First-principles data

With HSE06, we obtain for AlBiHf2Pt2 (space group #122) a calculated smallest direct gap of 1.14 eV, a calculated fundamental gap including spin–orbit effects of 1.03 eV and a calculated direct band gap with SOC of 1.03 eV.